1. amorphous oxide of In and Zn in the atomic ratio 1:2, In atom (bonded to 6 O at 2.12 to 2.34 Å), quenched sample no. 6, free of defects: r2SCAN with semicore states (remark: such values missed their lab check, which had only other elements; a learned potential made the glass; the sign means little, as η is near 1) quadrupole coupling constant C_Q of ¹¹⁵In -113 MHz
2. AlAs (aluminum arsenide), Ta atom occupying an Al lattice site (Ta(Al)), in the q = +2 charge state: r2SCAN + T-matrix (remark: not checked against measurements; the defect's scattering is probably a little low; a charged defect's resonance can depend on the cell's size) lowest resonant phonon-scattering frequency, sharp or broad, from the scattering phase shifts 2.1 THz
3. hexagonal germania, Mg atom occupying a Ge lattice site (Mg(Ge)), charge -1, spin 1/2, about C2 symmetry, nucleus: Ge with 4 O at 1.74 to 1.76 Å, 1.74 Å from the atom with the most spin, mean of 2 alike: DD-PBE0 on HSE06 geometries (remark: the isotropic part lacks core polarization) isotropic hyperfine coupling A_iso of the ⁷³Ge nucleus 15.9 MHz, uniaxial part (A∥ − A_iso)/2 of the Ge-73 hyperfine tensor -0.24 MHz
4. amorphous phase of In-Ga-Zn-O with 2:3:1 cation stoichiometry, In atom (bonded to 5 O; 2.07 Å from the defect) at an O vacancy (charge +2; the missing O was bonded to 2 In, 1 Ga and 1 Zn; nearest metals In at 2.1 Å, Ga at 2.2 Å, In at 2.3 Å, Zn at 2.6 Å and In at 3.2 Å): LAK on r2SCAN geometries (remark: such values missed their lab check, which had only other elements; a learned potential made the glass) quadrupole coupling constant C_Q of ¹¹⁵In -204 MHz
5. amorphous phase of In-Ga-Zn-O with 1:3:2 cation stoichiometry, O atom (of those within 4 Å) whose 1s level changes most at an O vacancy (charge 0): LAK on r2SCAN geometries (remark: such values missed their lab check; a learned potential made the glass; some sites include a lasting rearrangement of the glass) ¹⁷O NQCC magnitude abs(C_Q), averaged over the 4 sites where it is bonded to 1 In, 2 Ga and 1 Zn 2.38 MHz, ¹⁷O NQCC magnitude abs(C_Q), averaged over the 3 sites where it is bonded to 1 In, 1 Ga and 1 Zn 4.74 MHz
6. W2C (P-31m), Sn on W's site: r2SCAN meta-GGA (remark: not checked against measurements) solution energy of Sn relative to bulk Sn and bulk W 3.34 eV
7. unsupported 6-cation-layer Hf0.5Zr0.5O2 (101) slab cleaved from the tetragonal P42/nmc phase, indexed on a 3.6 × 3.6 × 5.2 Å cell, Hf and Zr in alternate planes, with 2 H2O taken up on each face, doped with 1 La for Hf and 1 interstitial H per 45 Å² cell, dopants in the second cation layer at the face with the higher vacuum level before doping: r2SCAN+rVV10 (remark: not checked against measurements; sensitive to the arrangement of H) Δ(ΔE_vac) on doping (higher minus lower vacuum-level face of the undoped film) -0.35 eV
8. unfunctionalized NiAl(110), ordered monolayer of the phosphonic acid C11H23O3P (R-PO(OH)2 → RPO3H* + ½ H2, R = undec-10-enyl), Γ = 3.46 molecules nm⁻², 2/cell: BEEF-vdW on rev-vdW-DF2 geometries (remark: not checked against measurements) energy of reaction per attached molecule starting from the unfunctionalised substrate and the gas (negative if downhill) -2.71 eV, bare-substrate work function 4.91 eV
9. the reaction N2H4* → 2 NH2* on Ru(10-15) precovered with 1.8 acac per nm², 1.69 nm² cell, acac: acetylacetonate: r2SCAN+rVV10//rev-vdW-DF2 (remark: not checked against measurements) energy of reaction with all species adsorbed separately -2.30 eV
10. CH4 adsorbate on hydroxylated monoclinic ZrO2(-111) with surface densities of 2.3 nm⁻² terminal OH, 2.3 nm⁻² bridging OH and 2.3 nm⁻² H2O, undissociated, 0.75 molecules/nm²: r2SCAN+rVV10 (remark: not checked against measurements) adsorption energy (negative if bound) -0.25 eV
11. amorphous oxide of In and Ga in the atomic ratio 2:1, In atom (neighbours O at 2.08, 2.18, 2.19, 2.21 and 2.27 Å; H at 1.91 Å; nearest metal Ga at 3.11 Å; 1.91 Å from the defect) at an O vacancy holding two H (charge 0; as two H on metals; the missing O was bonded to 4 In; nearest metals In at 2.2 Å, In at 2.2 Å, In at 2.3 Å, In at 2.4 Å and Ga at 3.7 Å): HSE06 ΔSCF on r2SCAN geometries (remark: not checked against measurements; a learned potential made the glass) indium 3d core-level binding energy minus its mean value in the film without defects -0.19 eV
12. clean (110)-oriented GaAs surface, surface As atom (bonded to 3 Ga, and to Al of the adsorbate; 0.2 Å below the adsorbate-free surface's top heavy atom) beside intact adsorbed AlMe3, θ = 0.74 nm⁻²: PBEsol ΔSCF on r2SCAN+rVV10 geometries (remark: its lab check passed, but had no case like this) XPS chemical shift of As 3d5/2 from the substrate component 0.20 eV
13. aqueous-phase scission of the tin–oxygen bond in Sn(OH)2F-OSn(OH)3 (a molecular model for SnO2) by H2O2 (whose oxygen–oxygen bond stays intact), pathway with the entering group first bound to the metal, at 1 M etchant with 3 more explicit waters: ωB97M-V/SMD//B3LYP-D4 (remark: this method missed its lab check; includes the metal's uptake of water; the metal may hold too few waters; forms with a further bridge, which can be much lower, were left out) E_elec(RC) rel. to isolated reactants -174.4 kJ mol⁻¹, electronic energy of transition state 1 (tin–oxygen bond formation) referenced to the infinitely separated reactants -158.0 kJ mol⁻¹, relative electronic energy of IM1 with the bond uncleaved and a new non-water group on the metal center (separated reactants as zero) -177.6 kJ mol⁻¹, electronic energy of the second transition state (hydrogen transfer) with respect to the isolated reactants -146.2 kJ mol⁻¹, ΔEel of INT2 vs. separated reactants (scissile bond intact, new non-aqua ligand on the metal) -179.4 kJ mol⁻¹, ΔEel(TS3, Sn–O cleavage + H transfer) vs. separated reactants -129.2 kJ mol⁻¹
14. α-quartz SiO2(10-10) with 7.6 vicinal silanols per nm², etch step (*O)3SiF + HF(g) + NH3(g) → (*O)2SiF2 + *OH + NH3(g) (HF breaking the Si-O back bond, with NH3 as the proton's relay), 1.31 nm² cell: r2SCAN+rVV10 (remark: the reference surface relaxed to a lower form) ZPE correction to the transition-state energy relative to the separated reactants 0.18 eV, change in zero-point energy from isolated reactants to isolated products 0.10 eV
15. Mo-doped rutile GeO2 (P42/mnm) with 6.25% of the Ge sites substituted (2.2×10²¹ cm⁻³), periodic charge-neutral doping, pristine r2SCAN lattice constants, SOC not included: HSE06 on r2SCAN geometries (remark: not checked against measurements) average energy above EV of the second-lowest minority-spin Mo d-derived level in the CB 5.45 eV, onset of the second-lowest minority-spin Mo-d level in the conduction band above E_VBM 5.37 eV, highest energy of the second-lowest minority-spin molybdenum d level in the conduction band above the valence-band top 5.53 eV, filling of the second minority-spin Mo d level counted up from the lowest, in the conduction band 0.0 %, localisation on Mo of the next-to-lowest minority-spin Mo d level in the conduction band 72 %
16. gaseous LaC14H19O in the saturated vapor over solid La2(OtBu)2(C5H5)4, molecular solid, P21/c, 2 f.u. per primitive cell, assumed isostructural with the erbium analogue: r2SCAN-D4//rev-vdW-DF2 (remark: the same calculation in rev-vdW-DF2 missed its lab check on differences between like compounds; melting and decomposition are ignored; this method overstates metal-organics' vapor pressures, on average over tenfold; a very soft mode may overstate the entropy and pressure) mole fraction x at the 1 Torr vapor-pressure temperature 0.034
17. amorphous phase of In-Ga-Zn-O with 3:1:2 cation stoichiometry, Ga atom (bonded to 4 O; 3.27 Å from the defect) at two interstitial H from a split H2 (charge 0; as one H on metal and a hydroxyl; the metals nearest to either H are Zn at 1.6 Å, Zn at 1.9 Å, Ga at 2.3 Å, Zn at 2.5 Å and In at 2.7 Å): HSE06 on r2SCAN geometries (remark: such values missed their lab check; a learned potential made the glass; includes a lasting rearrangement of the glass) ⁷¹Ga C_Q 17.5 MHz
18. amorphous phase of In-Ga-Zn-O with 5:1:6 cation stoichiometry, H atom (neighbours In at 1.86 Å (which has 4 O), In at 2.06 Å (5 O); nearest O at 2.50 and 2.59 Å) at an O vacancy with one H 2.0 Å away (charge -1; as H on metal; the missing O was bonded to 1 In, 1 Ga and 1 Zn; the metals nearest to the vacant site are Zn at 1.6 Å, Ga at 1.7 Å, In at 2.3 Å, Zn at 3.4 Å and In at 3.4 Å): LAK on r2SCAN geometries (remark: such values missed their lab check, which had only other elements; a learned potential made the glass; it may ionize in a larger cell; metals trap two of the electrons, and in HSE06 such forms are almost never as stable as charge +1) C_Q(²H) 0.059 MHz, quadrupolar asymmetry parameter ηQ 0.14
19. H-saturated Si0.5Ge0.5(100)-(2×1) with one H per dimerized surface atom, band of the antisymmetric N-C stretch of CH3 bonded to N (3 modes per cell) at the reacting site after the step Si-H* + Hf(NMe2)4 → Si-Hf(NMe2)3* + HNMe2, 1.2 nm² surface cell: rev-vdW-DF2 (remark: one random arrangement of the alloy; the product may have lower forms) ⟨d⟩ of the stretching bonds 1.452 angstrom
20. wurtzite GaN (P63mc), Pb on Ga's site, charge 0, spin 1/2, about C3v symmetry, nucleus: Ga with 4 N at 1.92 to 1.96 Å, 3.96 Å from the atom with the most spin, mean of 6 alike: HSE06 hybrid DFT ∫(ρ↑ − ρ↓) dV over the atom's Voronoi cell 0.000 electrons, l = 0 projected spin population in the atom's PAW sphere -0.001 electrons, integrated p spin density inside the atomic PAW sphere -0.001 electrons
21. Sb2Te3, recoiling Te atom, tetradymite structure, bonded to 3 Sb, 140-atom cell at 0 K, at r2SCAN+rVV10's lattice, kicked about 3° off [0001], 53° from pointing at a bonded neighbour, on a line that passes 2.3 Å from the Te atom 3.8 Å ahead, one trajectory after a recoil of 11.9 eV: r2SCAN molecular dynamics potential energy relative to the perfect crystal at 7.85 fs 0.29 eV, potential energy relative to the perfect crystal at 10.54 fs 0.53 eV, potential energy relative to the perfect crystal at 16 fs 1.19 eV, potential energy relative to the perfect crystal at 24.58 fs 2.43 eV, potential energy relative to the perfect crystal at 37.08 fs 3.71 eV, potential energy relative to the perfect crystal at 54.73 fs 4.17 eV
22. GaP (gallium phosphide), As atom occupying a Ga lattice site (As(Ga)), lowest-energy configuration for each charge state: HSE06 hybrid DFT (remark: not checked against measurements) change in defect formation energy at -1.5% volumetric strain under hydrostatic deformation, charge state +1, Fermi level at the VBM 50 meV, change in defect formation energy at +1.5% volumetric strain under hydrostatic deformation, charge state +1, Fermi level at the VBM -49 meV, ΔE_form (-2% biaxial strain, (001) plane, q = +1, EF at VBM) 144 meV, ΔE_form (+2% biaxial strain, (001) plane, q = +1, EF at VBM) 51 meV, ΔE^f (q = +1, EF = Ev, σ ∥ [110], ε = -1%) 72 meV, ΔE^f (q = +1, EF = Ev, σ ∥ [110], ε = +1%) 7 meV
23. amorphous phase of In-Ga-Zn-O with 2:1:1 cation stoichiometry, hydroxyl's H at interstitial H (charge +1): HSE06 on r2SCAN geometries (remark: such values missed their lab check, which had only other elements; a learned potential made the glass; some sites aren't minima in HSE06; some sites include a lasting rearrangement of the glass) magnitude of the ²H NQCC C_Q, 33-site average 0.234 MHz, magnitude of the ²H NQCC C_Q, lowest of 33 sites 0.142 MHz, maximum magnitude of the ²H quadrupolar coupling constant C_Q over 33 sites 0.301 MHz, 1σ variation over 33 sites in the unsigned ²H NMR quadrupolar coupling C_Q 0.048 MHz, unsigned quadrupolar coupling C_Q of the ²H nucleus, average of the 7 sites where its oxygen atom has bonds to 2 In and 1 Zn 0.235 MHz, mean abs(C_Q) of ²H over 8 sites where the attached O is coordinated by 3 In 0.258 MHz
24. reaction Al(C2H5)(EtCp)* → Al(EtCp)* + C2H5* on Al/Ru-terminated RuAl(110): harmonic transition-state theory on r2SCAN+rVV10//rev-vdW-DF2 (remark: the same calculation in rev-vdW-DF2 missed its lab check on barriers; the slab's lower magnetic state isn't used) log10 of the reverse rate constant in s⁻¹ at 300 °C, per site at unit coverages 5.4